DFT results

compound & symmetry & case & method & result & experiment \\
\hline
TiO$_2$-II & - & (110) slab, 10.5 Å slab & DFT-PBEsol & surface formation energy 0.99 J/m^2 & TiO2 (rutile, P42/mnm): mean surface energy = 2.2 J/m² (calorimetry) \\
Sc$_8$As$_2$SeS$_5$ & No. 71 & - & DFT-PBEsol & theoretical energy gap 0.00 eV & - \\
orthorhombic ordered CdS$_{0.25}$Se$_{0.25}$Te$_{0.5}$ & #47 & - & DFT-r2SCAN & mean density of states in a window of roughly ±0.4 eV centred on E$_F$ 0.282 states/eV per atom & - \\
CaMg2Cu2 & C2/m & (001) surface, 10.0 Å film & r²SCAN+D3(BJ) & E$_{vac}$ − E$_F$ 3.32 eV & - \\
Ir$_5$Rh$_4$ & No. 139 & (001) slab, 3.8 Å slab & DFT-r2SCAN & surface formation energy 2.91 J/m^2 & - \\
InAlBSb$_3$ & No. 44 & Sb$_{Al}$ (q = 0) center, 30-site supercell, all Δμ = 0 relative to the elemental phases & PET-MAD-S 1.6 (machine-learned potential) & defect formation enthalpy ΔH$_f$ 1.64 eV & - \\
Ga$_3$AlN$_2$P$_2$ & No. 38 & Zn$_{Ga}$ center (site 1 of 2), substituted fraction x = 1/18 & PET-OMAD-S (machine-learned potential) & energy of substitution 0.66 eV & - \\
CaPdIn$_4$ & No. 11 & V$_{In}$ (q = 0) center (next to 3 Ca, 6 In and 3 Pd), supercell of 24 atoms & OFR2 & mean density of states in a window of roughly ±0.4 eV centred on E$_F$ 0.438 states/eV per atom & - \\